tetragonal silver gallium telluride (AgGaTe2) [I-42d], H interstitial / r²SCAN+rVV10 / change in total magnetic moment of the cell on adding one H atom: 0.00 μ_B
trigonal Fe8 Hf3 Ta1 [P3m1], H interstitial / r2SCAN / change in total magnetic moment of the cell on adding one H atom: 0.58 μ_B / net moment loss −ΔM on addition of one H atom: -0.58 μ_B
NiPdSi2 [P21/m], interstitial H / r2SCAN / change in total magnetic moment of the cell on adding one H atom: 0.00 μ_B
fcc iron [Fm-3m], H interstitial / r2SCAN / change in total magnetic moment of the cell on adding one H atom: -0.29 μ_B / net moment loss −ΔM on addition of one H atom: 0.29 μ_B
rhombohedral Ir2 Os3 Si4 Zn1 [R-3m], H interstitial / r2SCAN / change in total magnetic moment of the cell on adding one H atom: 0.00 μ_B
CaEr4Sb4Te [I4/mmm], interstitial H / r2SCAN (remark: 4f moments left out) / change in total magnetic moment of the cell on adding one H atom: 0.00 μ_B
LaNi4Rh [Cmmm], interstitial H / r2SCAN / change in total magnetic moment of the cell on adding one H atom: -0.44 μ_B / net moment loss −ΔM on addition of one H atom: 0.44 μ_B
rhombohedral B8 C4 Nb3 Ti5 [R-3m], H interstitial / r2SCAN / change in total magnetic moment of the cell on adding one H atom: 0.00 μ_B
cubic Ga1 Ni2 Si3 [Pn-3m], H interstitial / r2SCAN / change in total magnetic moment of the cell on adding one H atom: 0.00 μ_B
orthorhombic Fe2 Ge1 Mn1 [Cmcm], H interstitial / r2SCAN / change in total magnetic moment of the cell on adding one H atom: -1.02 μ_B / net moment loss −ΔM on addition of one H atom: 1.02 μ_B
rhombohedral Ga3 Ge4 Ni4 [R-3], H interstitial / r2SCAN / change in total magnetic moment of the cell on adding one H atom: 0.00 μ_B
cubic Ni2 Si1 Zn1 [Fm-3m], H interstitial / r2SCAN / change in total magnetic moment of the cell on adding one H atom: 0.00 μ_B
hexagonal Ir1 Sb1 [P63/mmc], H interstitial / r2SCAN / change in total magnetic moment of the cell on adding one H atom: 0.00 μ_B
tetragonal Bi1 Nb6 Te1 [P4/nmm], H interstitial / r2SCAN / change in total magnetic moment of the cell on adding one H atom: 0.00 μ_B
cubic Ge1 Ir1 Ta1 [F-43m], H interstitial / BEEF-vdW / change in total magnetic moment of the cell on adding one H atom: 0.00 μ_B
Fe2MnSn [Cmcm], interstitial H / r2SCAN / change in total magnetic moment of the cell on adding one H atom: -0.59 μ_B / net moment loss −ΔM on addition of one H atom: 0.59 μ_B
A15 Nb3Sb, H interstitial / r2SCAN / change in total magnetic moment of the cell on adding one H atom: 0.00 μ_B
zinc silicate phase II, H interstitial / r2SCAN / change in total magnetic moment of the cell on adding one H atom: 0.00 μ_B
monoclinic Ge6 Lu2 Ni1 [C2/m], H interstitial / r2SCAN / change in total magnetic moment of the cell on adding one H atom: 0.00 μ_B
willemite-II silicon nitride, H interstitial / r2SCAN / change in total magnetic moment of the cell on adding one H atom: 1 μ_B
Ni3Rh2 [Immm], interstitial H / r2SCAN / change in total magnetic moment of the cell on adding one H atom: -0.52 μ_B / net moment loss −ΔM on addition of one H atom: 0.52 μ_B
Na3Pd4Ge4 [I-43m], interstitial H / r2SCAN / change in total magnetic moment of the cell on adding one H atom: 0.00 μ_B
tetragonal As2 Ca1 Ni4 [P42/mnm], H interstitial / r2SCAN / change in total magnetic moment of the cell on adding one H atom: 0.00 μ_B
orthorhombic C3 Nb2 Ti1 [Immm], H interstitial / r2SCAN / change in total magnetic moment of the cell on adding one H atom: 0.00 μ_B
orthorhombic C1 Mn2 Si1 Th1 [Cmcm], H interstitial / SCAN / change in total magnetic moment of the cell on adding one H atom: 0.85 μ_B
orthorhombic In1 Ni1 Sc1 [Pmma], H interstitial / r2SCAN / change in total magnetic moment of the cell on adding one H atom: 0.00 μ_B
orthorhombic As1 Co1 Ta1 [Pnma], H interstitial / r2SCAN / change in total magnetic moment of the cell on adding one H atom: -0.14 μ_B
cubic Ge6 Ni16 Sn1 Y6 [Fm-3m], H interstitial / r2SCAN / change in total magnetic moment of the cell on adding one H atom: 0.00 μ_B
hexagonal Al1 B4 Nb1 [P6/mmm], H interstitial / r2SCAN / change in total magnetic moment of the cell on adding one H atom: 0.00 μ_B
Ca6MgCu22 [I4mm], interstitial H / r2SCAN / change in total magnetic moment of the cell on adding one H atom: 0.00 μ_B
cubic Ga3 Ge4 Ni3 [Im-3m], H interstitial / r2SCAN / change in total magnetic moment of the cell on adding one H atom: 0.00 μ_B
tetragonal Re1 V2 [I4/mmm], H interstitial / BEEF-vdW / change in total magnetic moment of the cell on adding one H atom: 0.00 μ_B